Calculated properties

| Crystal | Case | Method | Remark | Electronic energy of reaction [eV] | Reaction Gibbs energy at 200 °C with all gaseous species at partial pressures of 1 bar [eV] | Reaction Gibbs energy at 300 °C with all gaseous species at partial pressures of 1 bar [eV] | Reaction Gibbs energy at 400 °C with all gaseous species at partial pressures of 1 bar [eV] |
|---|---|---|---|---|---|---|---|
| the reaction Mo(CH2CHCHCH2)3(g) + 12 H2O(g) → Mo(s) + 12 CO(g) + 21 H2(g) | - | rev-vdW-DF2 | this method missed its lab check, putting depositions too far uphill | 19.10 | 2.04 | -0.60 | -3.28 |
| reaction Ru(chd)(CO)3(g) + 3 N2O(g) → Ru(s) + C6H6(g) + 3 CO2(g) + H2(g) + 3 N2(g) | chd: 1,3-cyclohexadiene | rev-vdW-DF2 | this method missed its lab check, putting depositions too far uphill | -7.81 | -10.60 | -11.11 | -11.62 |